Compound, Space group, System, Functional, Substitution energy [eV]
InCuY4, P21/m, "Sc at the Y position (12-fold site), 1 of 16 replaced", r2SCAN, 0.2
Co2B, I4/mcm, "Sb substituting for Co, 1 in 16", PET-OMat-S (machine-learned potential), 2.5